Simulation summary

Calculations on the third intermediate in the aqueous cleavage of the Si-O bond of Si(CH2CH2CF3)(OH)2-OSiH3 (a cluster model of a low-k film or a silane's monolayer) by HF with H3O⁺ (3 further explicit waters, etchant at 1 mol/L, its parts already together, associative path; at this point: adduct) with ωB97M-V/SMD//B3LYP-D4 yield a Si-O Wiberg bond order (bond to the leaving group) of 0.28, an intrinsic atomic orbital charge on the central Si of 1.84 e, an intrinsic atomic orbital charge on the leaving O of -0.85 e and a Si-F Wiberg bond order (new bond) of 0.53.
Calculations on the reaction Ir(MeCp)(chd)* + H* → Ir(chd)* + MeCpH* on Ir(100) (MeCpH: 1-methylcyclopentadiene, chd: 1,3-cyclohexadiene) with harmonic transition-state theory on rev-vdW-DF2 (remark: this method missed its lab check on barriers; an adsorbate's ring lies on the surface, and has nearly left its metal; the saddle is only one stage's, and another may be higher; the barrier may be far too high, as the path may not begin at the reactant's lowest pose; DFT didn't follow the whole path) yield a log10 of the forward rate constant in s⁻¹ (200 °C, per site at unit coverages) of 0.1, a log10 of the forward rate constant in s⁻¹ (300 °C, per site at unit coverages) of 2.4 and a log10 of the forward rate constant in s⁻¹ (400 °C, per site at unit coverages) of 4.0.
Calculations on the reaction Cu(SMe2)2* + Cl* → Cu vacancy + CuCl(SMe2)2(g) at a top Cu atom (originally bonded to 3 Cl) on CuCl(110) (1.60 nm² cell) with RPBE//r²SCAN+rVV10 (remark: not checked against measurements; the whole slab distorted, so it may not be the real surface) yield a desorption energy of the etch product of 0.08 eV.
With hybrid DFT (HSE06), we obtain for Al on In's site next to Ga on In's site in bixbyite In2O3 (Ia-3) (charge +1, spin 1/2, on the In site with 6 O at a mean 2.18 Å and the In site with 6 O at a mean 2.19 Å, about C1 symmetry, nucleus: Al with 6 O at 1.91 to 2.05 Å, part of the defect, 1.96 Å from the atom with the most spin) (remark: the isotropic part lacks core polarization) a principal ²⁷Al hyperfine value (smallest in size) of -19.8 MHz, a principal ²⁷Al hyperfine value (middle in size) of -22.6 MHz and a principal ²⁷Al hyperfine value (largest in size) of -23.1 MHz.
Calculations on the step along [011] on the (100) surface of Co (Fm-3m) (unreconstructed, one layer high, from the vicinal (3 -1 1) surface with terraces 3.7 Å wide) with r²SCAN+rVV10 on rescaled PBEsol geometries (remark: such dipoles came out smaller than the few measured ones) yield a step dipole moment per period (positive if it lowers the work function) of -0.028 D.
With RPBE on rescaled r²SCAN geometries, we obtain for a free-standing 0.44 nm thick (110) film of Ru2Al3 (I4/mmm) (2 atomic layers, 300 K, current along [1-10]) (remark: not checked against measurements; functionals differ widely on its moments) a ballistic conductance per width (Fermi level shifted by -0.2 eV) of 5.91 G₀/nm, a ballistic conductance per width (Fermi level shifted by -0.1 eV) of 5.89 G₀/nm, a ballistic conductance per width (Fermi level shifted by +0.1 eV) of 4.74 G₀/nm and a ballistic conductance per width (Fermi level shifted by +0.2 eV) of 4.45 G₀/nm.
Calculations on I migration by the interstitial mechanism in TaC (Fm-3m) (at rest I takes a site of C and pushes that atom out) with RPBE on rescaled r²SCAN geometries (remark: not checked against measurements; the small cell strains the interstitial, raising its energy; the small cell strains the saddle, raising its energy; a lower path may have been missed) yield a migration barrier for diffusion in three dimensions (without zero-point energy) of 5.03 eV and a migration barrier for diffusion in three dimensions (with zero-point energy from r2SCAN) of 5.02 eV.
Calculations on Na replacing Si in zirconium orthosilicate (ZrSiO₄) (I4₁/amd) with DFT (r2SCAN) (remark: this charge state isn't settled) yield a local moment on the Na atom (charge +2, in its PAW sphere) of 0.00 μB and a local moment on the Na atom (charge 0, in its PAW sphere) of 0.00 μB.
With binary-encounter-Bethe (BEB) theory on Hartree-Fock orbitals with an ωB97M-V threshold, we obtain for gaseous Si(OMe)3 (name: trimethoxosilicon) (remark: this method missed its lab check) a peak total electron-impact ionization cross section of 15.2 Å².
With HSE06-D3(BJ)//r²SCAN+rVV10 with a CCSD(T) cluster correction, we obtain for the reaction O-SiH2(NEt2)* + OH → O-SiH2(NEtCHMe)* + H2O (hydrogen abstraction by a radical; following O-H* + SiH2(NEt2)2 → O-SiH2(NEt2)* + HNEt2; the grafted Si is bonded to one O of the surface) on α-cristobalite SiO₂(101) slab with 4.9 single Si–OH groups per square nanometer of surface (1.63 nm² surface cell) (remark: not checked against measurements) a reaction energy (from the separated reactants to the separated products) of -1.03 eV, a reaction energy (from the separated reactants to the adsorbed products, before desorption) of -1.21 eV and a desorption energy of the gaseous product of 0.18 eV.
With r²SCAN+rVV10, we obtain for the band of the C-H stretch of CH3 bonded to C (the lower in wavenumber of 2 such; one mode per cell) at the reacting site after the step O-H* + AlEt3 → O-AlEt2* + C2H6 on (1̄11) facet of monoclinic HfO₂ hydroxylated to 2.3 terminal and 2.3 bridging OH sites per nm² (1.3 nm² supercell) (remark: the product may have lower forms) a mean length of the stretching bonds of 1.103 Å and a Cartesian force constant between the bond's two atoms (along the bond) of 26.6 eV/Å².
Calculations on an O vacancy with added H near the interface of monoclinic HfO2(001) on amorphous SiO2 (0.8 Å into the monoclinic HfO2 from interface 2) with hybrid DFT (HSE06) (remark: one site in one model; the defect moves or rebonds away from this site; not checked against measurements) yield a binding energy (positive if bound) relative to a free H atom (charge +1 before and after) of 3.73 eV.
With harmonic transition-state theory on RPBE//rev-vdW-DF2, we obtain for the reaction SiH2I2* → SiH2I* + I* on Si-terminated C54-TiSi2(111) precovered with 8.8 Si per nm² (1.36 nm² cell) a log10 of the backward rate constant in s⁻¹ (300 °C, per site at unit coverages) of 1.5 and a log10 of the reaction probability per collision from the gas (300 °C) of -12.2.
With r²SCAN+rVV10, we obtain for Sc/Mo co-doped tetragonal HfO₂ (P42/nmc) with 6.25% Sc and 3.12% Mo on the cation sites (unstressed, disorder represented by a single Hf₂₉Sc₂MoO₆₄ quasirandom cell) a volume per cation site of 32.94 Å³.
With TASK on r²SCAN+rVV10 geometries, we obtain for an MFM capacitor at V = 0 (film: Pca21 HfO₂ (001), both electrodes: W (110)) (8 cation planes thick, bcc W strained to fit the film, abrupt single-domain model, polarization counted from cubic fluorite, with 1/2 O removed for each outermost cation at its top interface) (remark: not checked against measurements) a difference between the polarities in the two interfaces' mean electron barrier (polarized up minus down) of -0.57 eV.
With r²SCAN+rVV10, we obtain for the reaction Si2Cl6(g) + H* → SiCl3* + SiHCl3(g) (exchange with a surface group; the two bonds swap partners) at a surface Ge atom on H/Ge(111) (surface cell area 1.25 nm²) a length of the new Si-Ge bond in the product of 2.37 Å.